Computed values

PtAl2 (Fm-3m), added C atom, having taken the site of one Pt, which it pushed off
functional: DFT (r2SCAN)
remark: another form has nearly the same energy
displacement of the C atom from the nearest ideal Pt lattice site: 0.65 Å